Simulation summary

PBE0-D3(BJ)//ωB97X-D3(BJ) predicts that the gas-phase protolysis WO2Cl2 + H2O2 → WO2(OOH)Cl + HCl (remark: the same calculation in ωB97M-V missed its lab check on activation energies) has an enthalpy barrier at 298 K with respect to the free reactants on the singlet potential energy surface of 35.3 kJ/mol.

rev-vdW-DF2 gives the surface reaction Ru(acac)3(ads) → Ru(acac)2(ads) + acac(ads) on Ru(10-15) at an initial B coverage of 10.6 nm⁻² (1.69 nm² cell, acac: acetylacetonate) (remark: this method missed its lab check on clean surfaces' barriers; the surface itself rearranges; the search may have missed a lower arrangement of the layer; the clean surface was searched harder than the layer; DFT didn't follow the whole path; it binds differently on the clean surface) a transition-state destabilization relative to the clean surface, both energies referenced to the gas (positive = less stable) of 2.48 eV.

HSE06//r2SCAN+rVV10 gives F-containing a-HfO2 after O → 2 F exchange at 1.7 O/nm² (rearranged structure) (cell area 1.20 nm²) (remark: a rebuilt layer, which a real surface needn't reach; one patch of a glass that a learned potential made) a highest occupied state of the slab's upper half relative to the vacuum level of -8.53 eV and an E_LUMO − E_vac for the upper half of the slab of -2.82 eV.

r2SCAN gives an O atom (bonded to 1 In, 1 Ga and 1 Zn; 3.40 Å from the defect) at interstitial H (charge +1; as a hydroxyl; nearest metals Zn at 2.4 Å, Ga at 2.4 Å, In at 2.6 Å, In at 2.6 Å and In at 2.7 Å) in In-Ga-Zn oxide (amorphous, 1:2:1 metal atomic ratio) (remark: not checked against measurements; a learned potential made the glass; without the cell's charged background, about 0.2 eV higher per unit of positive charge; with the core hole its sign may differ) an initial-state oxygen 1s core-electron binding energy minus its mean value in the film without defects of -0.29 eV and an initial-state O 1s core-level binding energy shift relative to the same atom in the defect-free structure of -0.02 eV.

transition-state theory on r2SCAN+rVV10 predicts that a single Au adatom at a B step (with a triangular microfacet) of Ag(111) (remark: this method missed its lab check on barriers) has a jump rate per path over the step edge to the lower terrace at 25 °C of 260000 s⁻¹, a jump rate per path over the step edge to the lower terrace at 100 °C of 5.7e+06 s⁻¹, a jump rate per path over the step edge to the lower terrace at 250 °C of 2e+08 s⁻¹ and a jump rate per path over the step edge to the lower terrace at 400 °C of 1.4e+09 s⁻¹.

harmonic transition-state theory on RPBE//rev-vdW-DF2 predicts that Si2Cl6* splitting into 2 SiCl3* on Si-terminated TaSi2(10-12) precovered with 15.7 F per nm² (A = 1.53 nm²) (remark: the layer has a lower arrangement that the search missed; the barrier may be far too high, as the path may not begin at the reactant's lowest pose; the surface itself rearranges; counts from the reactant's rearranged layer; the top may be too high, as its layer is in a higher form than the reactant's; the search may have missed a lower arrangement of the layer; may include a further rebuilding of the surface; may be too fast, as any rise to the separated fragments isn't counted; further bonds break past the saddle) has a log10(reaction probability per collision from the gas) at 300 °C, site blocking by the layer ignored of -54.0.

rev-vdW-DF2 gives the reaction Ir(cod)(Cp)* → Ir(cyclo[CCHCHCHCH])(cod)* + H* on Ir(211) precovered with 7.7 CO per nm² (1.82 nm² cell, cod: 1,5-cyclooctadiene) (remark: this method missed its lab check on clean surfaces' barriers; the saddle has no imaginary mode on a rigid slab; the barrier may be too low, as DFT didn't follow the whole path) an activation energy from the adsorbed reactant of 0.89 eV.

PBEsol on r2SCAN geometries gives the point defect Fe_C in HfC (space group Fm-3m) (element-rich limits at μi = μi(pure element) or where a vacancy formation energy reaches zero, other compounds neglected) (remark: not checked against measurements) a defect formation energy of dissolved Fe, Hf-rich chemical potentials, bulk Fe reference of 4.61 eV and a defect formation energy of dissolved Fe, C-rich chemical potentials, bulk Fe reference of 5.83 eV.

rev-vdW-DF2 gives the band of the antisymmetric C-H stretch of CH3 bonded to C (4 modes per cell) at the reacting site before the step O-H* + (O)2Hf(NEtMe)2* → (O)3Hf(NEtMe)* + HNEtMe (earlier: Hf(NEtMe)4 binds at O-H and loses NEtMe as HNEtMe, then the grafted group loses NEtMe as HNEtMe to another O-H) on amorphous SiO2 with 4.1 OH per nm² (1.5 nm² cell) (remark: such values missed their lab check in r2SCAN+rVV10; one small patch, and a learned potential made the glass) an intensity-weighted ⟨ν̃_harm⟩ of 3014 1/cm.

RPBE//r2SCAN+rVV10 gives the reaction Ni* + 2 Cl* + 2 Hacnac(g) → Ni vacancy + Ni(acnac)2(g) + 2 HCl(g) (acnac = 4-iminopent-2-en-2-olate) at a top Ni atom (originally bonded to 5 Cl) on (10-14) NiCl2 (cell area 1.44 nm²) (remark: r2SCAN+rVV10 missed its lab check on which materials etch) an overall reaction energy per atom removed of 0.81 eV.

r2SCAN gives an Li atom dissolved interstitially in amorphous Ti47N33O20 (optimized from starting points in the largest free-volume pockets, avg. over sites) (remark: this method missed its lab check; a learned potential made the glass; single hops understate the barrier to diffusion) a smallest single-jump activation barrier of 0.71 eV and a solution energy at the saddle point of the lowest-barrier hop, relative to bulk Li of 0.03 eV.

rev-vdW-DF2//r2SCAN+rVV10 predicts that OH adsorbate on a bare α-Al2O3(1-102) slab (intact molecule, surface coverage 0.82 nm^-2) (remark: not checked against measurements; the gap nearly closes, so it's sensitive to the cell and method) has an adsorption energy (negative if bound) of -1.93 eV.

ωB97M-V//ωB97X-D3(BJ) predicts that gaseous Mo(SiH3)CpCl2 (remark: the singlet is spin-contaminated, so the true gap may be twice this) has a singlet–triplet gap (ES − ET) of 12.9 kJ/mol.

r2SCAN predicts that He_i diffusion in IrO2 (space group P4_2/mnm) (highest-energy TS for 3D migration, He coordination: 4 O + 3 Ir) has a lower vibrational energy ħω of He perpendicular to the migration path (host atoms fixed) of 132 meV and a higher vibrational energy ħω of He perpendicular to the migration path (host atoms fixed) of 141 meV.

r2SCAN predicts that a Zn atom (bonded to 4 O; 3.50 Å from the defect) at interstitial H (charge -1; as H on metal; nearest metals Zn at 1.6 Å, Zn at 1.7 Å, Zn at 2.0 Å, Zn at 2.7 Å and Zn at 3.4 Å) in amorphous gallium-zinc oxide (1:2 Ga:Zn) (remark: such values missed their lab check; a learned potential made the glass; usually not the lowest form at this charge; the sign means little, as η is near 1) has a ⁶⁷Zn NMR quadrupolar coupling parameter C_Q of -31.2 MHz and an electric-field-gradient (EFG) asymmetry η of 0.95.

r2SCAN+rVV10//rev-vdW-DF2 predicts that Mo(acac)3 adsorbed on B-precovered Mo(110) (24.0 B/nm²) (1.75 nm² cell, acac: acetylacetonate) (remark: the same calculation in rev-vdW-DF2 missed its lab check on clean surfaces; the search may have missed a lower arrangement of the layer; it binds differently on the clean surface) has a change in adsorbate binding energy from the clean surface (positive = weakened, negative = strengthened) of 5.38 eV.

HSE06 gives an O vacancy decorated with 2 H atoms in the interfacial region of orthorhombic HfO2(100) on amorphous SiO2 (0.3 Å from interface 1, on the orthorhombic HfO2 side) (remark: one site in one model; includes a wider rearrangement of the stack; not checked against measurements) a −ΔE for the capture of 2 free H atoms, with q = +2 before and after capture of 4.93 eV, a −ΔE for the capture of 2 free H atoms, with q = +1 before and after capture of 4.84 eV and a binding energy (positive if bound) relative to 2 free H atoms (Fermi level at mid-gap of orthorhombic HfO2) of 4.93 eV.

PBEsol gives Mg at the coincidence interface of Rh(111) with N-terminated TiN(111) (one solute atom per 1.00 nm², matched at 16:13 surface cells, rotated by 13.9°, TiN strained by -0.4% and -0.4%) (remark: the same calculation in r2SCAN missed its lab check; an idealized interface, with no sites tried inside the TiN) a Rice-Wang change in cleavage work per impurity atom (negative when embrittling), impurity left on the TiN side of the cleaved interface of -0.96 eV.

r2SCAN+rVV10//rev-vdW-DF2 gives SiCl4 on Si-terminated tetragonal WSi2(112) with 7.2 preadsorbed N atoms per nm² (A = 1.24 nm²) (remark: the same calculation in rev-vdW-DF2 missed its lab check on clean surfaces; the surface itself rearranges) an adsorption energy E_ads (negative = bound) of -0.58 eV and a change in adsorbate binding energy from the clean surface (positive = weakened, negative = strengthened) of -0.15 eV.

HSE06 predicts that substitutional vanadium on the zirconium site in baddeleyite (ZrO2) (charge 0, spin 1/2, about C1 symmetry, nucleus: O with 1 V at 1.87 Å and 2 Zr at 2.09 to 2.18 Å, 1.87 Å from the atom with the most spin) has a ¹⁷O principal hyperfine coupling constant (smallest in magnitude) of -8.41 MHz, a ¹⁷O A-tensor eigenvalue of intermediate magnitude of 8.86 MHz, a ¹⁷O HFC principal value Aii (greatest in magnitude) of 12.5 MHz and a core contribution to the ¹⁷O Fermi contact term of 0.74 MHz.

LAK on r2SCAN geometries gives an O atom (bonded to 2 Ga and 2 Zn; 3.68 Å from the defect) at an O vacancy holding two H (charge 0; as two H on metals; the missing O was bonded to 2 Ga and 2 Zn; nearest metals Ga at 2.2 Å, Ga at 2.4 Å, Zn at 2.5 Å, Zn at 2.6 Å and Ga at 3.6 Å) in amorphous Ga-Zn oxide (Ga:Zn = 2:1) (remark: such values missed their lab check; a learned potential made the glass) a ¹⁷O quadrupolar coupling constant C_Q of -2.19 MHz.

r2SCAN on r2SCAN+rVV10 geometries predicts that reacted GeH4 (split into GeH3 (on N) and H (on Ga)) on clean GaN(10-10) surface (1.01 nm⁻² coverage) (remark: other products may be lower) has a ΔE_vac relative to the adsorbate-free surface of -0.28 eV.

LC-ωPBE-D3(BJ)/SMD//B3LYP-D4 predicts that the Ti-O hydrolysis step in acidic wet etching of TiO2 (modeled by the Ti(OH)3-OTi(OH)3 cluster) with aqueous H3O⁺ (1 M etchant, +2 explicit H2O, hydrolytic cleavage) (remark: this method missed its lab check; the change with temperature is unreliable; the metal has fewer neighbors than in many solids, so may react far more easily than its film; the metal may hold too few waters; ωB97M-V's barriers on metals are below measured ones; forms with a further bridge, which can be much lower, were left out) has a log10 k (Eyring, per bond, k in s⁻¹, 80 °C, 1 M etchant) of 7.8 and a log10 k (Eyring, per bond, k in s⁻¹, 160 °C, 1 M etchant) of 8.5.

RPBE on rescaled rev-vdW-DF2 geometries predicts that Ru in place of one Ti atom 0.4 Å below the Si/Ti-terminated TiSi(210) surface (axes b < c < a) (remark: the same calculation in rev-vdW-DF2 missed its lab check on pure metals) has an energy to replace one titanium atom with ruthenium using the elemental solids as reservoirs of 0.24 eV and a segregation energy relative to the equivalent site 5.1 Å below the surface (negative if this site is favored) of -1.01 eV.